At the r2SCAN meta-GGA level, Sc6Mn3Al2GaC3 (C2/m) shows a D_calc of 4.321 g cm⁻³, a ⟨d_NN⟩ of 2.228 angstrom, a cell parameter a of 9.787 angstrom, a b lattice parameter of 6.418 angstrom, a cell parameter along the c axis of 7.411 angstrom and a conventional-cell β of 101.1 deg.

At the HSE06 hybrid DFT level, InLaSe3 (indium lanthanum selenide) (P21/m) shows a D_calc of 5.448 g cm⁻³, a ⟨d_NN⟩ of 2.710 angstrom, a cell parameter a of 6.103 angstrom, a b lattice parameter of 4.551 angstrom, a cell parameter along the c axis of 10.85 angstrom and a conventional-cell β of 97.19 deg. Experimentally, InLaSe3 (hexagonal) has a density of 5.78 g/cm³ (directly measured density, not X-ray).

According to r2SCAN meta-GGA, Ru5Ni5IrCo (Imm2) has a D_calc of 11.84 g cm⁻³, a ⟨d_NN⟩ of 2.546 angstrom, a cell parameter a of 3.617 angstrom, a b lattice parameter of 11.01 angstrom, a cell parameter along the c axis of 7.399 angstrom and an average nearest-neighbor distance around Ir (CN = 12) of 2.606 angstrom.

At the r2SCAN meta-GGA level, ZrTaSi2C4 (P1) shows a D_calc of 6.339 g cm⁻³, a ⟨d_NN⟩ of 1.947 angstrom, a cell parameter a of 5.959 angstrom, a b lattice parameter of 5.972 angstrom, a cell parameter along the c axis of 6.589 angstrom and an average nearest-neighbor distance around Ta (CN = 5) of 2.189 angstrom.

At the DFT (PBEsol) level, KTlLiRhF6 (F-43m) shows a D_calc of 5.787 g cm⁻³, a ⟨d_NN⟩ of 2.173 angstrom, a cell parameter a of 8.125 angstrom, an average nearest-neighbor distance around Tl (CN = 12) of 2.873 angstrom and an average nearest-neighbor distance around K (CN = 12) of 2.873 angstrom.

According to r2SCAN meta-GGA, GaAl2B2P2N3 (Cm) has a D_calc of 3.596 g cm⁻³, a ⟨d_NN⟩ of 1.796 angstrom, a cell parameter a of 16.27 angstrom, a b lattice parameter of 3.181 angstrom, a cell parameter along the c axis of 4.593 angstrom and a conventional-cell β of 104.5 deg.

At the r2SCAN meta-GGA level, LuCuO3 (lutetium copper oxide) (R-3c) shows a D_calc of 9.136 g cm⁻³, a ⟨d_NN⟩ of 1.988 angstrom, a cell parameter a of 5.403 angstrom, a cell parameter along the c axis of 12.36 angstrom and an average nearest-neighbor distance around Lu (CN = 9) of 2.486 angstrom.

According to r2SCAN meta-GGA, intermetallic Sc2HfZr2Co2 (P1) has a D_calc of 6.954 g cm⁻³, a ⟨d_NN⟩ of 2.578 angstrom, a cell parameter a of 5.782 angstrom, a b lattice parameter of 6.615 angstrom, a cell parameter along the c axis of 7.905 angstrom and an average nearest-neighbor distance around Zr (CN = 3) of 2.611 angstrom.

According to r2SCAN meta-GGA, Pt4NiAl2Co3 (Amm2) has a D_calc of 13.38 g cm⁻³, a ⟨d_NN⟩ of 2.593 angstrom, a cell parameter a of 3.603 angstrom, a b lattice parameter of 3.807 angstrom, a cell parameter along the c axis of 19.36 angstrom and an average nearest-neighbor distance around Al (CN = 14) of 2.795 angstrom.

At the HSE06+D3 level, As2SeSBr2 (Pm) shows a D_calc of 4.362 g cm⁻³, a ⟨d_NN⟩ of 2.498 angstrom, an average nearest-neighbor distance around S (CN = 3) of 2.436 angstrom and an average nearest-neighbor distance around Se (CN = 3) of 2.548 angstrom.

According to DFT (PBEsol), intermetallic Ti6TaMoCu4 (I4/mmm) has a D_calc of 7.692 g cm⁻³, a ⟨d_NN⟩ of 2.663 angstrom, a cell parameter a of 4.449 angstrom, a cell parameter along the c axis of 17.85 angstrom, an average nearest-neighbor distance around Mo (CN = 8) of 2.692 angstrom and an average nearest-neighbor distance around Ta (CN = 8) of 2.692 angstrom.

At the r2SCAN meta-GGA level, Y4CSeS (Imma) shows a D_calc of 4.766 g cm⁻³, a ⟨d_NN⟩ of 2.587 angstrom, a cell parameter a of 7.664 angstrom, a b lattice parameter of 11.05 angstrom, a cell parameter along the c axis of 7.880 angstrom and an average nearest-neighbor distance around S (CN = 6) of 2.766 angstrom.

At the HSE06 hybrid DFT level, CuCd2GaTe2S2 (C2) shows a D_calc of 5.316 g cm⁻³, a ⟨d_NN⟩ of 2.467 angstrom, a cell parameter a of 13.27 angstrom, a b lattice parameter of 5.973 angstrom, a cell parameter along the c axis of 5.930 angstrom and a conventional-cell β of 115.8 deg.

According to r2SCAN meta-GGA, AlBiTaNbO8 (P2) has a D_calc of 7.411 g cm⁻³, a ⟨d_NN⟩ of 1.941 angstrom, a cell parameter a of 4.847 angstrom, a b lattice parameter of 5.741 angstrom, a cell parameter along the c axis of 5.138 angstrom and a conventional-cell β of 91.35 deg.

According to HSE06 hybrid DFT, CsKLi2TiSe4 (P2) has a D_calc of 3.416 g cm⁻³, a ⟨d_NN⟩ of 2.692 angstrom, a cell parameter a of 6.241 angstrom, a b lattice parameter of 6.213 angstrom, a cell parameter along the c axis of 7.399 angstrom and a conventional-cell β of 111.3 deg.

According to HSE06 hybrid DFT, MgGaAlS3Te (P1) has a D_calc of 3.310 g cm⁻³, a ⟨d_NN⟩ of 2.342 angstrom, a cell parameter a of 5.618 angstrom, a b lattice parameter of 5.843 angstrom, a cell parameter along the c axis of 6.464 angstrom and an average nearest-neighbor distance around S (CN = 3) of 2.346 angstrom.

According to HSE06 hybrid DFT, InGa3AlP3As2 (C222) has a D_calc of 4.417 g cm⁻³, a ⟨d_NN⟩ of 2.415 angstrom, a cell parameter a of 5.627 angstrom, a b lattice parameter of 28.15 angstrom, a cell parameter along the c axis of 5.636 angstrom and an average nearest-neighbor distance around In (CN = 4) of 2.527 angstrom.

According to r2SCAN meta-GGA, Hg2Zn3Se2S2Te (Pm) has a D_calc of 6.247 g cm⁻³, a ⟨d_NN⟩ of 2.463 angstrom, a cell parameter a of 7.149 angstrom, a b lattice parameter of 4.137 angstrom, a cell parameter along the c axis of 17.19 angstrom and a conventional-cell β of 98.03 deg.

According to DFT (PBEsol), K2NaYCl6 (potassium sodium yttrium chloride) (R-3) has a D_calc of 2.342 g cm⁻³, a ⟨d_NN⟩ of 2.726 angstrom, a cell parameter a of 7.440 angstrom, a cell parameter along the c axis of 17.87 angstrom, an average nearest-neighbor distance around K (CN = 6) of 3.238 angstrom and an average nearest-neighbor distance around Na (CN = 6) of 2.770 angstrom.

At the r²SCAN+D3(BJ) level, Pd2TeSeI4 (Pm) shows a D_calc of 6.497 g cm⁻³, a ⟨d_NN⟩ of 2.734 angstrom, an average nearest-neighbor distance around Te (CN = 3) of 2.659 angstrom and an average nearest-neighbor distance around Se (CN = 3) of 2.567 angstrom.

According to r2SCAN meta-GGA, In2Al5GaP6Sb2 (Pm) has a D_calc of 3.769 g cm⁻³, a ⟨d_NN⟩ of 2.427 angstrom, a cell parameter a of 7.032 angstrom, a b lattice parameter of 4.062 angstrom, a cell parameter along the c axis of 13.53 angstrom and a conventional-cell β of 100.0 deg.

According to HSE06+D3, ordered Hf0.75Zr0.25Se3 (Cm) has a D_calc of 6.849 g cm⁻³, a ⟨d_NN⟩ of 2.518 angstrom, a cell parameter a of 10.75 angstrom, a b lattice parameter of 7.437 angstrom, a cell parameter along the c axis of 10.41 angstrom and a conventional-cell β of 113.6 deg.

According to DFT (PBEsol), intermetallic Fe2Co5NiPd4 (Cm) has a D_calc of 10.16 g cm⁻³, a ⟨d_NN⟩ of 2.499 angstrom, a cell parameter a of 11.01 angstrom, a b lattice parameter of 3.587 angstrom, a cell parameter along the c axis of 8.200 angstrom and a conventional-cell β of 116.0 deg.

According to DFT (PBEsol), Ti4Ru2Fe4Ir2Zn3Ga (Fmm2) has a D_calc of 10.12 g cm⁻³, a ⟨d_NN⟩ of 2.553 angstrom, a cell parameter a of 8.380 angstrom, a b lattice parameter of 8.384 angstrom, a cell parameter along the c axis of 11.85 angstrom and an average nearest-neighbor distance around Ga (CN = 8) of 2.559 angstrom.

According to DFT (PBEsol), intermetallic FeNi4Pt4 (I4/mmm) has a D_calc of 15.59 g cm⁻³, a ⟨d_NN⟩ of 2.514 angstrom, a cell parameter a of 7.825 angstrom, a cell parameter along the c axis of 3.725 angstrom, an average nearest-neighbor distance around Fe (CN = 12) of 2.555 angstrom and an average nearest-neighbor distance around Ni (CN = 12) of 2.601 angstrom.

At the DFT (PBEsol) level, intermetallic MnFeCu4Ga6 (I4/mmm) shows a D_calc of 8.552 g cm⁻³, a ⟨d_NN⟩ of 2.523 angstrom, a cell parameter a of 4.163 angstrom, a cell parameter along the c axis of 17.55 angstrom, an average nearest-neighbor distance around Fe (CN = 8) of 2.473 angstrom and an average nearest-neighbor distance around Mn (CN = 8) of 2.473 angstrom.

According to DFT (PBEsol), SrCaCu2Cl8 (I422) has a D_calc of 3.228 g cm⁻³, a ⟨d_NN⟩ of 2.371 angstrom, a cell parameter a of 6.716 angstrom, a cell parameter along the c axis of 12.28 angstrom, an average nearest-neighbor distance around Sr (CN = 8) of 2.955 angstrom and an average nearest-neighbor distance around Ca (CN = 8) of 2.855 angstrom.

According to DFT (PBEsol), SnGe2S3 (P21/m) has a D_calc of 4.548 g cm⁻³, a ⟨d_NN⟩ of 2.454 angstrom, a cell parameter a of 5.553 angstrom, a b lattice parameter of 3.724 angstrom, a cell parameter along the c axis of 12.79 angstrom and a conventional-cell β of 96.15 deg.

At the r2SCAN meta-GGA level, MoWPt4Si6 (molybdenum tungsten platinum silicide) (Pm) shows a D_calc of 11.53 g cm⁻³, a ⟨d_NN⟩ of 2.438 angstrom, a cell parameter a of 5.500 angstrom, a b lattice parameter of 3.500 angstrom, a cell parameter along the c axis of 9.195 angstrom and a conventional-cell β of 90.05 deg.

According to DFT (PBEsol), TaMn2Cr3 (Amm2) has a D_calc of 10.31 g cm⁻³, a ⟨d_NN⟩ of 2.421 angstrom, a cell parameter a of 2.891 angstrom, a b lattice parameter of 4.071 angstrom, a cell parameter along the c axis of 12.22 angstrom and an average nearest-neighbor distance around Cr (CN = 8) of 2.482 angstrom.

According to r2SCAN meta-GGA, Ca3PbCu4As4F4 (I4mm) has a D_calc of 5.838 g cm⁻³, a ⟨d_NN⟩ of 2.387 angstrom, a cell parameter a of 5.544 angstrom, a cell parameter along the c axis of 17.72 angstrom, an average nearest-neighbor distance around Ca (CN = 4) of 2.291 angstrom and an average nearest-neighbor distance around Pb (CN = 4) of 2.737 angstrom.

According to HSE06 hybrid DFT, Ca2ZnCdAs2 (calcium zinc cadmium arsenide) (P2/m) has a D_calc of 4.586 g cm⁻³, a ⟨d_NN⟩ of 2.746 angstrom, a cell parameter a of 6.921 angstrom, a b lattice parameter of 4.265 angstrom, a cell parameter along the c axis of 10.19 angstrom and a conventional-cell β of 101.0 deg.